Calculated properties

The V_Al–Cl complex in Al2Cu (space group I4/mcm) (Cl with 4 Al and 2 Cu neighbors) was studied in r²SCAN+rVV10 on rescaled r²SCAN geometries (remark: not checked against measurements), where its vacancy trapping energy of interstitial chlorine neglecting zero-point energy (positive when trapping is favorable) equals 1.60 eV and its E_b(Cl–vacancy) for interstitial Cl (positive = bound, incl. r²SCAN ZPE) equals 1.60 eV. The V_Al–Cl complex in AlRu (space group Pm-3m) (Cl with 8 Ru and 6 Al neighbors) was studied in PBEsol on rescaled r²SCAN geometries (remark: not checked against measurements; the lone vacancy reconstructs, with one Ru atom moved from its own site to a site of Al), where its vacancy trapping energy of interstitial chlorine neglecting zero-point energy (positive when trapping is favorable) equals 4.41 eV and its E_b(Cl–vacancy) for interstitial Cl (positive = bound, incl. r²SCAN ZPE) equals 4.45 eV. The V_N–Cl complex in Ta2N (space group P-31m) (lowest in energy of the symmetry-distinct N sites, Cl–Ta coordination number 6) was studied in PBEsol on rescaled r²SCAN geometries (remark: not checked against measurements; the lowest interstitial has a host atom off its site, which may take a high barrier to reach), where its vacancy trapping energy of interstitial chlorine neglecting zero-point energy (positive when trapping is favorable) equals 2.39 eV and its E_b(Cl–vacancy) for interstitial Cl (positive = bound, incl. r²SCAN ZPE) equals 2.39 eV. Within r2SCAN, the V_Al–Cl complex in AlNi3 (space group Pm-3m) (Cl at a site neighboring 12 Ni) (remark: not checked against measurements; run without spin, though r2SCAN would give the crystal moments; the small cell strains the interstitial, raising its energy) is found to have a vacancy trapping energy of interstitial chlorine neglecting zero-point energy (positive when trapping is favorable) of 3.81 eV and a binding energy E_b between the vacancy and the Cl interstitial (zero-point vibrations included, positive if binding is favourable) of 3.85 eV. Within r²SCAN+rVV10 on rescaled r²SCAN geometries, the V_Ni–Cl complex in AlNi (space group Pm-3m) (Cl with 8 Al and 6 Ni neighbors) (remark: not checked against measurements; the small cell strains the interstitial, raising its energy) is found to have a vacancy trapping energy of interstitial chlorine neglecting zero-point energy (positive when trapping is favorable) of 3.19 eV and an E_b(Cl–vacancy) for interstitial Cl (positive = bound, incl. r²SCAN ZPE) of 3.23 eV. Within RPBE on rescaled r²SCAN geometries, Cl trapped at a vacancy of Al in ScAl (space group Pm-3m) (Cl next to 1 Al and 4 Sc) (remark: not checked against measurements) is found to have a vacancy trapping energy of interstitial chlorine neglecting zero-point energy (positive when trapping is favorable) of 2.01 eV and an E_b(Cl–vacancy) for interstitial Cl (positive = bound, incl. r²SCAN ZPE) of 2.02 eV.